Simulation summary

[RPBE//r2SCAN+rVV10] clean InP(110) slab, reaction H2O(g) → OH* + H* (dissociative adsorption; OH goes to the In atom and H to the P atom) at two top atoms that surface each other across a trough (bare In and bare P), 1.47 nm² cell (remark: r2SCAN+rVV10 missed its lab check on barriers): E(TS) − E(adsorbed reactants) = 0.84 eV, E_TS relative to the separated reactants = 0.36 eV, backward energy barrier = 0.19 eV
[r2SCAN+rVV10] bare W(110) slab, reaction C2H5S* → C2H5* + S* at a full inhibitor layer of diethyl sulfide (bound by Et2S → C2H5S* + C2H5*; 2.7 per nm²), 1.48 nm² cell (remark: this method missed its lab check on layers' densities and losses): energy barrier to reaction = 0.24 eV
[optB88-vdW//r2SCAN+rVV10] TiN(111), with a full layer of O in the places of the next N, and H on one O in three, reaction O-H* + CoCp2 → O-Co(C5H5)* + CpH (CoCp2 = bis(cyclopentadienyl)cobalt), 0.93 nm² cell (remark: r2SCAN+rVV10 missed its lab check on barriers; from a constrained structure, not a true saddle): E_TS − E_IS, with the adsorbed state as initial state (IS) = 0.97 eV, TS energy relative to separated reactants = -0.11 eV
[RPBE//r2SCAN+rVV10] clean GaSb(110), reaction Be (adatom) + Ga (top layer) → Be (top layer) + Ga (adatom) (an adatom's exchange into the top layer), 1.58 nm² cell (remark: not checked against measurements): ΔE‡ = 0.08 eV, activation energy for the back reaction = 0.82 eV
[rev-vdW-DF2//r2SCAN+rVV10] clean AlN(10-10), reaction Al(CH3)3(g) → Al(CH3)2* + CH3* (dissociative adsorption; Al(CH3)2 goes to the N atom and CH3 to the Al atom) at two bonded surface atoms (bare Al and bare N), 1.23 nm² cell (remark: r2SCAN+rVV10 missed its lab check on barriers): surface reaction barrier from the adsorbed reactant, E_act = 0.05 eV, transition state energy with respect to the isolated reactants = -2.66 eV, activation energy for the back reaction = 0.15 eV
[ωB97M-V//r2SCAN+rVV10] a-Si3N4 with 4.3 NH2/nm² and 4.3 NH/nm², reaction NH2* + HexSH → C6H13S* + NH3 (HexSH = hexanethiol), 1.16 nm² cell (remark: r2SCAN+rVV10 missed its lab check on barriers; a higher saddle may lie on the way; its edge-sharing tetrahedra may be unusually reactive; one patch of a glass that a learned potential made; the slab has a lower form): E_TS − E_IS, with the adsorbed state as initial state (IS) = 1.01 eV, TS energy relative to separated reactants = 0.11 eV
[rev-vdW-DF2//r2SCAN+rVV10] Si(100)-(2×1), with one F on each dimer atom, etch step F2(g) → F (on a further Si and a further Si) + F (on a further Si), with the surface's Si-Si parted (the first reaction of F2 near the C-Si back bond of (*Si)CF3; once the site has reacted with 2 F2; C in place of the reacting Si atom), 1.18 nm² cell (remark: r2SCAN+rVV10 missed its lab check on barriers; another bond may react more easily; the saddle may be that of another motion): E(TS) − E(adsorbed reactants) = 0.08 eV, barrier height relative to the separated reactants = -0.03 eV, energy barrier for the reverse reaction = 5.39 eV, effective activation energy E_a,eff (greatest rise from any state to any later state) = 0.08 eV
[rev-vdW-DF2//r2SCAN+rVV10] adsorbate-free GaP(110), reaction Mg(C5H5)2(g) → MgC5H5* + C5H5* (dissociative adsorption; MgC5H5 goes to the Ga atom and C5H5 to the P atom) at two top atoms that surface each other across a trough (bare Ga and bare P), 1.25 nm² cell (remark: r2SCAN+rVV10 missed its lab check on barriers; the saddle covers only part of the step): surface reaction barrier from the adsorbed reactant, E_act = 0.96 eV, transition state energy with respect to the isolated reactants = 0.01 eV, reverse barrier (from the adsorbed state) = 0.28 eV, ΔE‡_overall, largest rise from any state to a subsequent one = 0.96 eV
[r2SCAN+rVV10] bare Ge(100), with buckled dimers (p(2×2)), reaction Hf(NMe2)3* → Hf(NMe2)2* + NMe2* (further dissociation; following Hf(NMe2)4 → Hf(NMe2)3* + NMe2*; the grafted Hf is bonded to three Ge of the surface), 1.28 nm² cell (remark: not checked against measurements): activation energy from an intermediate = 2.22 eV, activation energy for the back reaction = 0.13 eV
[rev-vdW-DF2//r2SCAN+rVV10] hydroxylated (-111) surface of monoclinic ZrO2, with 4.5 bridging OH groups per nm², reaction O-H* + Ru(tmm)(CO)3 → O-Ru(CO)3(tmm·H)* (Ru(tmm)(CO)3 = tricarbonyl(trimethylenemethane)ruthenium), 1.33 nm² cell (remark: r2SCAN+rVV10 missed its lab check on barriers; a lower path may exist): E_TS − E_IS, with the adsorbed state as initial state (IS) = 0.97 eV, TS energy relative to separated reactants = 0.39 eV
[ωB97M-V//r2SCAN+rVV10] (100)-(2×1) Si0.5Ge0.5 with one H on each dimer atom, etch step (*Si)2(*SiH)GeH + HCl(g) → (*Si)(*SiH)GeHCl + *SiH (HCl breaking the Ge-Si back bond), at a site where one Ge atom starts bonded to H at 1.54, Si at 2.40, Si at 2.41, Si at 2.44 Å, 1.22 nm² cell (remark: r2SCAN+rVV10 missed its lab check on barriers; a lower path may exist; one random arrangement of the alloy; other bonds change too): forward activation barrier starting from the adsorbed reactant = 2.03 eV, TS energy relative to separated reactants = 1.82 eV, reverse activation energy from an intermediate = 0.61 eV, max_(i<j) (E_j − E_i) along the reaction path = 2.03 eV
[RPBE//r2SCAN+rVV10] bare Mo(110), reaction AlMe2* → AlMe* + Me* (further dissociation; following AlMe3 → AlMe2* + Me*; the grafted Al is bonded to three Mo of the surface), 1.12 nm² cell (remark: not checked against measurements): ΔE‡ = 0.07 eV, activation energy for the back reaction = 0.22 eV
[r2SCAN+rVV10] hydroxylated monoclinic HfO2(001), with 7.6 bridging OH per nm², etch step HCl(g) → Cl (on 1 Hf) + H (on 1 O) (HCl splitting its H-Cl bond, starting over Hf and O), 1.06 nm² cell (remark: not checked against measurements; no saddle was found; the barrier from the intact adsorbed state is unknown): activation energy from the initial state = 0.00 eV
[HSE06-D3(BJ)//r2SCAN+rVV10] clean Si(001)-(2×1) apart from the reaction site, reaction H* + H* → H2(g) (recombinative desorption) at neighbouring atoms of two dimers in one row (Si-H and Sn-H), 2.36 nm² cell (remark: r2SCAN+rVV10 missed its lab check on barriers; a state with two lone dangling bonds may have a lower, spin-polarized form): ΔE‡ = 1.58 eV, backward barrier from the adsorbed products = 0.41 eV
[HSE06-D3(BJ)//r2SCAN+rVV10] amorphous Ta2O5 with 4.7 OH/nm², reaction Ru(dmbd)(CO)3 → Ru(dmbd)(CO)2* + CO (Ru(dmbd)(CO)3 = tricarbonyl(2,3-dimethylbutadiene)ruthenium), 1.27 nm² cell (remark: r2SCAN+rVV10 missed its lab check on barriers; one patch of a glass that a learned potential made; other bonds change too; the slab has a lower form): E_TS − E_IS, with the adsorbed state as initial state (IS) = 1.89 eV, TS energy relative to separated reactants = 0.55 eV
[RPBE//r2SCAN+rVV10] bare C54 TiSi2(001) surface, reaction Mo(CO)6 → Mo(CO)5* + CO* (with further changes of bonds), 1.57 nm² cell (remark: r2SCAN+rVV10 missed its lab check on barriers; includes a rearrangement of the surface; other bonds change too; the adsorbed molecule has a nearly broken bond; the slab has a lower form): E_TS − E_IS, with the adsorbed state as initial state (IS) = 0.42 eV